Calculated properties

GaFeN2 in P-4m2 by rSCAN (remark: doubtful: it includes the strain energy of another functional's geometry) -> mixing energy relative to GaN and FeN in the F-43m structure 323.0 meV atom⁻¹
Ga3FeN4 in P-43m by PBEsol+SOC (remark: not the ground state; doubtful: it includes the strain energy of another functional's geometry) -> mixing energy relative to GaN and FeN in the F-43m structure 212.1 meV atom⁻¹